{"compound": "Si(001)-(2×1):H at an in-plane strain of +1.5%", "system": "reaction Ge2H6(g) + H* → GeH3* + GeH4(g) (exchange with a surface group; the molecule's Ge atom gives one of its own H atoms to the leaving group, and takes the surface's) at a surface Si atom, 2.44 nm² slab cell", "method": "RPBE//r²SCAN+rVV10", "remark": "not checked against measurements", "adsorption energy before reaction (negative if bound) [eV]": 0.36, "reaction energy from separated reactants to separated products [eV]": 0.03, "ΔE_rxn from the separated reactants to the adsorbed products, prior to desorption [eV]": 0.21, "E_des of the gaseous product [eV]": -0.18}
{"compound": "low-cristobalite SiO2(101) carrying 4.9 single silanol (≡Si–OH) sites per nm²", "system": "etch step (*O)2SiF2 + SF4(g) → (*O)SiF3 + *OSF3 (SF4 breaking the Si-O back bond; once the site has reacted with 1 HF), periodic slab with a lateral area of 1.63 nm²", "method": "RPBE//r²SCAN+rVV10", "remark": "not checked against measurements", "reactant adsorption energy (negative if bound) [eV]": 0.09, "energy change on forming the product from the separated reactants [eV]": 1.45, "ΔE_r for the best of the sites examined (separated reactants to product) [eV]": 0.96}